Computed values

Calculations on MnAuF6 (P-1) with r2SCAN+U yield a magnetic moment of 0.0 Bohr magnetons per atom.